Calculated properties

## Cr₂Ba₄S₄I₅ [I4/m, no. 87]
r²SCAN+rVV10 results
heat of formation: -1.78 eV/atom

## WMn₂Fe₂B₅ (tungsten manganese iron boride) [I4₁/a, no. 88]
DFT (r2SCAN) results
heat of formation: -0.32 eV/atom

## SmLuP2 [R-3m]
DFT (r2SCAN) results
heat of formation: -1.80 eV/atom

## hexagonal gadolinia [P-3m1, no. 164]
hybrid DFT (HSE06) results
heat of formation: -3.51 eV/atom
experiment: Gd2O3 (Ia-3): formation enthalpy = -1817 kJ/mol

## Zr5GeSb3 [Cmcm]
DFT (r2SCAN) results
heat of formation: -0.78 eV/atom

## NdPtSb (neodymium platinum antimonide) [P6₃mc, no. 186]
DFT (r2SCAN) results
heat of formation: -1.27 eV/atom

## TlAlSe₃ (thallium aluminum selenide) [Cc, no. 9]
HSEsol results
heat of formation: -0.64 eV/atom

## Cu₂AsO₄Cl [P2₁/m, no. 11]
DFT (r2SCAN) results
heat of formation: -0.98 eV/atom

## intermetallic SrNiSn [P2₁/c, no. 14]
DFT (r2SCAN) results
heat of formation: -0.49 eV/atom

## intermetallic Th₂Pt₂In [P4/mbm, no. 127]
DFT (r2SCAN) results
heat of formation: -1.20 eV/atom

## PdCu2Au2 [I4/mmm]
DFT (r2SCAN) results
heat of formation: -0.09 eV/atom

## rubidium cobalt trichloride [Pm-3m, no. 221]
r²SCAN+U+rVV10 results
heat of formation: -1.55 eV/atom

## intermetallic ScCuSn [R3m, no. 160]
DFT (r2SCAN) results
heat of formation: -0.59 eV/atom

## LiVTe₂ (lithium vanadium telluride) [P-3m1, no. 164]
DFT-PBE results
heat of formation: -0.56 eV/atom

## PbGd₂TiO₆ (lead gadolinium titanium oxide) [Cmc2₁, no. 36]
DFT (r2SCAN) results
heat of formation: -3.09 eV/atom

## Cs₂SrSnI₆ (cesium strontium tin iodide) [Fm-3m, no. 225]
r²SCAN+rVV10 results
heat of formation: -1.43 eV/atom